First-principles data

At the r2SCAN+rVV10 level, a neutral palladium-on-strontium antisite defect in InPd4Sr (F-43m) (24-atom cell, from the pure elements) shows a formation energy of 2.34 eV.
At the r2SCAN+D3(BJ)-ATM level, a neutral N interstitial in Hf4O (R-3) (30-atom cell, O-rich) shows a formation energy of -4.10 eV.
At the r2SCAN+D3(BJ)-ATM level, a neutral lithium-on-niobium antisite defect in Nb2Ba3LiO9 (P-3m1) (30-atom cell, from the pure elements) shows a formation energy of 13.33 eV.
At the LDA level, a neutral Zn vacancy (8-fold site) in Ca2Zn3Ga4Al (P-4m2) (30-atom cell, from the pure elements) (remark: doubtful: it includes the strain energy of another functional's geometry) shows a formation energy of 1.40 eV.
According to rVV10, a neutral germanium-on-sulfur antisite defect in Ni5GeS2 (I4/mmm) (32-atom cell, from the pure elements) has a formation energy of 1.11 eV.
According to PET-OMat-S (machine-learned potential), a neutral titanium vacancy in L21 AlMn2Ti (32-atom cell, from the pure elements) has a formation energy of 2.74 eV.
At the OFR2 level, a neutral magnesium-on-ruthenium antisite defect in SnRuMg2 (P6_3/mmc) (32-atom cell, from the pure elements) (remark: doubtful: it includes the strain energy of another functional's geometry) shows a formation energy of 0.57 eV.
According to GGA-PBEsol, a neutral sodium vacancy in NaCsSe (P4/nmm) (24-atom cell, from the pure elements) has a formation energy of 2.66 eV.
At the MS1 level, a neutral yttrium vacancy in VYN2 (P6_3/mmc) (32-atom cell, from the pure elements) shows a formation energy of 4.15 eV.
At the GGA-PBEsol level, a neutral nitrogen vacancy (site 4 of 4) in Nb4TaCN4 (I4mm) (50-atom cell, from the pure elements) shows a formation energy of 1.21 eV.
According to GGA-PBEsol, a neutral zinc vacancy in Zn2HgCdTe4 (Pmm2) (32-atom cell, from the pure elements) (remark: doubtful) has a formation energy of 1.82 eV.
At the HSE level, a neutral ruthenium vacancy in AlRu2La2 (Immm) (35-atom cell, from the pure elements) (remark: doubtful: it includes the strain energy of another functional's geometry) shows a formation energy of 0.82 eV.
According to r²SCAN, a neutral copper-on-gold antisite defect (next to 1 Cu, 1 Ni and 6 Sn) in Sn6CuAu3Ni2 (P-3m1) (36-atom cell, from the pure elements) has a formation energy of 0.47 eV.
According to r²SCAN, a neutral O interstitial in MnPt7 (I4/mmm) (32-atom cell, Mn-rich) has a formation energy of 1.01 eV.
At the r2SCAN+SOC level, a neutral yttrium vacancy in CuAuPdY3Mg3 (P3) (27-atom cell, from the pure elements) (remark: doubtful: it includes the strain energy of another functional's geometry) shows a formation energy of 2.79 eV.
At the BEEF-vdW level, a neutral vanadium-on-niobium antisite defect in WVNb2 (P4/mmm) (32-atom cell, from the pure elements) (remark: not the ground state; doubtful: it includes the strain energy of another functional's geometry) shows a formation energy of 0.09 eV.
According to GGA-PBEsol, a neutral gallium-on-aluminum antisite defect (site 2 of 2) in Al2Ga2AsSb3 (P3m1) (32-atom cell, from the pure elements) has a formation energy of 0.01 eV.
At the GGA-PBEsol level, a neutral strontium-on-tin antisite defect in Sn2Sr6O (P2_1/c) (36-atom cell, from the pure elements) (remark: doubtful) shows a formation energy of 4.02 eV.
At the r²SCAN level, a neutral nickel vacancy (next to 4 Cr and 8 Ni) in Ni6CrSb (P4/mmm) (32-atom cell, from the pure elements) shows a formation energy of 1.99 eV.
According to PET-OMat-S (machine-learned potential), a neutral aluminum vacancy (next to 6 Al, 4 Ni and 4 Pt) in Al6CuNi3Pt2 (Amm2) (24-atom cell, from the pure elements) has a formation energy of 1.82 eV.
According to LDA, a neutral cadmium vacancy in GaInCdO4 (Cm) (28-atom cell, from the pure elements) (remark: doubtful: it includes the strain energy of another functional's geometry) has a formation energy of 5.12 eV.
At the SevenNet-0 (machine-learned potential) level, a neutral C interstitial in BaMg2PtAu (I4mm) (25-atom cell, from the pure elements) shows a formation energy of 1.56 eV.
At the HSE level, a neutral germanium-on-tin antisite defect (next to 3 Ge and 1 Sn) in Sn2Ge5 (P-1) (28-atom cell, Sn-rich) (remark: doubtful: it includes the strain energy of another functional's geometry) shows a formation energy of -0.13 eV.
According to HSE, a neutral palladium vacancy (4-fold site) in AgPdO2 (P2/m) (24-atom cell, from the pure elements) (remark: doubtful: it includes the strain energy of another functional's geometry) has a formation energy of 4.24 eV.
According to HSE, a neutral scandium-on-yttrium antisite defect in Y3Sc2Al3O12 garnet (80-atom cell, from the pure elements) has a formation energy of 0.95 eV.
According to r2SCAN+rVV10, a neutral zirconium vacancy (site 1 of 2) in TiZr3N4 (I4/mmm) (32-atom cell, from the pure elements) has a formation energy of 3.40 eV.
At the r²SCAN level, the neutral cadmium self-interstitial in Cd11Eu (I4_1/amd) (24-atom cell, Cd-rich) (remark: doubtful: it includes the strain energy of another functional's geometry) shows a formation energy of 2.04 eV.
At the PET-MAD-S 1.6 (machine-learned potential) level, a neutral scandium vacancy (site 1 of 2) in SnSc4C2Se (P-6m2) (32-atom cell, from the pure elements) shows a formation energy of 5.83 eV.
According to r²SCAN, a neutral magnesium vacancy in MgRbH2F (P4/mmm) (40-atom cell, from the pure elements) has a formation energy of 6.55 eV.
According to r²SCAN, a neutral lanthanum vacancy (site 2 of 2) in Rh9La3P2 (P-3m1) (28-atom cell, from the pure elements) has a formation energy of 6.04 eV.
At the GGA-PBEsol level, a neutral silver vacancy in AgYCa2Se4 (P2/m) (32-atom cell, from the pure elements) shows a formation energy of 0.59 eV.
At the r²SCAN level, a neutral Pb vacancy (site 1 of 3) in Pb4SSe3 (Pmm2) (32-atom cell, from the pure elements) (remark: doubtful: it includes the strain energy of another functional's geometry) shows a formation energy of 2.58 eV.